HSE06 hybrid DFT gives Al_Hf near the a-HfO2/a-Al2O3 interface (2.2 Å from interface 2 in a-HfO2, coordinated by 6 O) (remark: one site in one model; involves a charge at which the stack's own anions bond to each other; not converged with the cell's size; this method missed its lab check) a Fermi level above the amorphous HfO2 VBM at which charge states +1 and -1 have equal formation energy of 1.54 eV, a thermodynamic transition level (+1/-1), energy below the conduction band minimum of amorphous HfO2 of 4.01 eV, a Fermi level above the amorphous Al2O3 VBM at which charge states +1 and -1 have equal formation energy of 1.29 eV and a thermodynamic transition level (+1/-1), energy below the conduction band minimum of amorphous Al2O3 of 4.15 eV.
r2SCAN meta-GGA predicts that C_Hf near the a-HfO2/a-SiO2 interface (0.1 Å from interface 2 in a-SiO2, coordinated by 7 O) (remark: one site in one model; a metastable level in HSE06; includes a wider rearrangement of the stack; not converged with the cell's size; the same calculation in HSE06 missed its lab check) has a Fermi level above the amorphous HfO2 VBM at which charge states +1 and 0 have equal formation energy of 0.04 eV, a Fermi level above the amorphous HfO2 VBM at which charge states 0 and -1 have equal formation energy of 3.92 eV, a Fermi level above the amorphous HfO2 VBM at which charge states -1 and -2 have equal formation energy of 1.90 eV, a Fermi level above the amorphous HfO2 VBM at which charge states -2 and -3 have equal formation energy of 4.30 eV and a Fermi level above the amorphous HfO2 VBM at which charge states -3 and -4 have equal formation energy of 3.43 eV.